DFT results

ordered Si2.5Ge0.5N4 (Pm, #6) (under biaxial strain of +3% in the (001) plane, other dimensions fixed) was studied in PBE+D3, where its average electron effective mass equals 0.50 m_e.
MgSn3O4 (Pmm2, #25) was studied in r2SCAN, where its average electron effective mass equals 0.41 m_e.
RuS2 (Pa-3) (on the lattice of RuSe2) was studied in PBEsol, where its average electron effective mass equals 0.41 m_e.
ordered Ge1.5Si1.5N4 (Pm, #6) (+0.75% biaxial strain parallel to (001)) was studied in r2SCAN, where its average electron effective mass equals 0.36 m_e.
Within LDA, HgZn5Se6 (Pm, #6) is found to have an average electron effective mass of 0.06 m_e.
Within rSCAN, Ba2SnTiO6 (Amm2) is found to have an average electron effective mass of 0.46 m_e.
Within LDA, ordered In0.25Al0.75N (Cm, #8) is found to have an average electron effective mass of 0.25 m_e.
Zn2SeTe (P3m1) was studied in PBEsol, where its average electron effective mass equals 0.09 m_e.